Calculated properties

crystal, space group, system, method, remark, result
Ta2C (tantalum hemicarbide), "P-3m1, no. 164", "H interstitial defect, another low-energy site, H with 6 Ta and 2 C neighbors, 2.17 Å from the nearest ideal Ta lattice position", r2SCAN+rVV10 on rescaled r2SCAN geometries, not checked against measurements, energy relative to the most stable r2SCAN site (H with 4 Ta neighbors) excluding zero-point energy 0.09 eV
aqueous [Ni(NO2)(H2O)4]⁺ ion, -, "distorted octahedral, triplet, ligand bound by 2 O; ligand, in any protonation state: nitrite", ωB97M-V/SMD//B3LYP-D4 with no outer waters, -, IAO charge on Ni 1.35 e; IAO fragment charge of the NO2 ligand -0.74 e; average IAO charge per water ligand 0.10 e; IAO charge on the most positive H 0.439 e; Ni spin population 1.77